First-principles data

## F-terminated α-Al2O3(0001) (10.2 F/nm²), reaction Al(N2H4)2* + 3 F* → Al vacancy + AlF3(N2H4)2(g) at a top Al atom (originally bonded to 3 F and 3 O), after surface restructuring, in a cell of 1.37 nm²
ωB97M-V//r²SCAN+rVV10 results
remark: not checked against measurements; a state may be metastable; the surface has many rebuilt forms, and lower ones may exist
energy change on desorption of the etch product: 6.00 eV

## gas-phase dissociation Zr(NH2)3(NMe2) → Zr(NH2)2(NMe2) + NH2
CCSD(T)//ωB97X-D3(BJ) results
remark: not checked against measurements
bond dissociation energy (BDE) at 0 K: 4.23 eV